Simulation summary

Compound  Symmetry  Case  Functional  Remark  Result
amorphous InGaZnO$_{4}$  -  Zn atom (bonded to 4 O; 3.34 Å from the defect) at an O vacancy holding one H (charge +1; as H on metal; the missing O was bonded to 2 In, 1 Ga and 1 Zn; nearest metals Ga at 2.0 Å, In at 2.3 Å, Zn at 2.3 Å, In at 2.4 Å and Zn at 3.3 Å)  r²SCAN  not checked against measurements; a learned potential made the glass; without the cell's charged background, about 0.2 eV higher per unit of positive charge; with the core hole its sign may differ  initial-state zinc 1s core-electron binding energy minus its mean value in the film without defects 0.12 eV; initial-state chemical shift of the Zn 1s XPS binding energy from the same atom's defect-free value 0.21 eV
cubic BAs  F-43m  C on B's site, neutral, 1 unpaired electron  PBEsol (partly with r2SCAN force constants) + T-matrix and Boltzmann transport  the same calculation in r2SCAN missed its lab check; leaves out scattering by the defect's spin or reorientation; rough, as its electronic state depends on the k-points; sensitive to a small gap between the defect's levels  defect density required to reduce the lattice thermal conductivity by 10% at 300 K 1.6e+18 cm^-3; defect density required to reduce the lattice thermal conductivity by 50% at 300 K 1.7e+19 cm^-3